hexagonal La2O3 (P-3m1), Cr on La's site, charge -1, spin 2, about C1 symmetry, nucleus: O with 1 Cr at 2.05 Å and 3 La at 2.36 to 2.38 Å, 2.05 Å from the atom with the most spin by r2SCAN on HSE06 geometries (remark: in a test radical the isotropic part was over 25% off the all-electron value) → isotropic hyperfine parameter a for ¹⁷O -0.10 MHz, electron–nuclear dipolar coupling constant T for ¹⁷O (A∥ = A_iso + 2T) 1.06 MHz
monoclinic ZrO₂ (P2₁/c, #14), complex of La substituting for Zr and Hf substituting for Zr, charge 0, spin 1/2, about C1 symmetry, nucleus: O with 1 Hf at 2.04 Å, 1 O at 2.11 Å, 1 Zr at 2.12 Å and 1 La at 2.38 Å, with the most spin by PBEsol on HSE06 geometries (remark: a lower, rearranged state exists) → isotropic hyperfine parameter a for ¹⁷O -36.3 MHz, electron–nuclear dipolar coupling constant T for ¹⁷O (A∥ = A_iso + 2T) -66.2 MHz, electric quadrupole interaction constant eQV_zz/h of O-17 -6.33 MHz, atomic spin population (Voronoi partitioning) 0.415 electrons
HfO₂ (Pca2₁, #29), complex of N substituting for O and Al substituting for Hf, charge +3, spin 1/2, on the O site with 3 Hf at a mean 2.10 Å, about C1 symmetry, nucleus: O with 1 N at 1.35 Å and 2 Hf at 2.21 to 2.29 Å, 1.35 Å from the atom with the most spin by r2SCAN on HSE06 geometries (remark: the electron may be partly the host's own; in a test radical the isotropic part was over 25% off the all-electron value) → isotropic hyperfine parameter a for ¹⁷O -20.3 MHz, electron–nuclear dipolar coupling constant T for ¹⁷O (A∥ = A_iso + 2T) -22.5 MHz
sapphire (Al₂O₃), complex of Zr substituting for Al and C substituting for Al, charge -1, spin 1/2, about C1 symmetry, nucleus: O with 3 Al at 1.78 to 1.92 Å and 1 Zr at 2.82 Å, 2.7 Å from the atom with the most spin by PBEsol on HSE06 geometries (remark: this charge is never the stable one) → isotropic hyperfine parameter a for ¹⁷O -5.60 MHz, electron–nuclear dipolar coupling constant T for ¹⁷O (A∥ = A_iso + 2T) -2.01 MHz, electric quadrupole interaction constant eQV_zz/h of O-17 2.35 MHz, atomic spin population (Voronoi partitioning) 0.012 electrons
HfZrO4 (Pc), Al on Zr's site next to Si on Hf's site, polar orthorhombic phase, Hf and Zr in alternate (001) planes, charge 0, spin 1/2, about C1 symmetry, nucleus: O with 1 Si at 1.86 Å, 1 Hf at 2.10 Å and 1 Zr at 2.25 Å, 2.23 Å from the atom with the most spin by HSE06 (remark: a lower, rearranged state exists) → isotropic hyperfine parameter a for ¹⁷O -49.5 MHz, electron–nuclear dipolar coupling constant T for ¹⁷O (A∥ = A_iso + 2T) -39.6 MHz, electric quadrupole interaction constant eQV_zz/h of O-17 -3.06 MHz, EFG asymmetry parameter η 0.54, atomic spin population (Voronoi partitioning) 0.233 electrons, site-projected net spin of s character (PAW sphere) 0.008 electrons
rutile TiO₂ (P4₂/mnm, #136), Cr substituting for Ti, charge 0, spin 1, about C2 symmetry, nucleus: O with 2 Ti at 1.90 to 2.01 Å and 1 Cr at 1.93 Å, 1.93 Å from the atom with the most spin, mean of 2 alike by PBEsol on HSE06 geometries → isotropic hyperfine parameter a for ¹⁷O 2.11 MHz, electron–nuclear dipolar coupling constant T for ¹⁷O (A∥ = A_iso + 2T) -2.22 MHz, electric quadrupole interaction constant eQV_zz/h of O-17 -2.37 MHz, atomic spin population (Voronoi partitioning) 0.013 electrons